DFT results

Compound & System & Method & Remark & Result \\
\hline
Cu_6 cluster on α-cristobalite SiO$_2$(101) with 4.9 single silanols per nm² & putative global minimum, unreacted with the surface & rev-vdW-DF2 & the same calculation in r2SCAN+rVV10 missed its lab check; the intact adatom is only metastable; a cluster changed between flat and heaped in this method; the flat form isn't level & average adatom–adatom binding energy per atom of the cluster, isolated-adatom reference (positive = attractive) 1.61 eV \\
monoclinic hafnia & nearest-neighbor W$_{\mathrm{Hf}}$–H$_{\mathrm{i}}$ pair, charge -1, spin 1, about C1 symmetry, nucleus: W with 1 H at 1.64 Å and 7 O at 2.01 to 2.67 Å, part of the defect and with the most spin & DFT-HSE06 & transition-metal guests' couplings missed their lab check; the orbital term is left out, and may be large; the isotropic part lacks core polarization; in a test radical the isotropic part was over 25% off the all-electron value & dipolar hyperfine constant T(¹⁸³W) (A∥ = A$_{iso}$ + 2T) 12.2 MHz \\